{"compound": "CrFeTe2", "space_group": "P-3m1", "method": "r2SCAN", "net magnetization [μB per atom]": 1.0}
{"compound": "Ca2MnZnO6", "space_group": "P4/mmm, no. 123", "method": "LDA", "net magnetization [μB per atom]": 0.2}